NaCaLaH6 (P3) | DFT (r2SCAN) | highest phonon frequency ω_max: 1179 cm^-1 | highest LO phonon frequency at Γ: 1167 cm^-1 | arithmetic mean of the phonon frequencies: 609 cm^-1 | Debye temperature ΘD based on the mean phonon frequency ⟨ω⟩: 1169 K | largest frequency gap in the phonon band structure: 313 cm^-1 | ZPVE: 113.3 meV per atom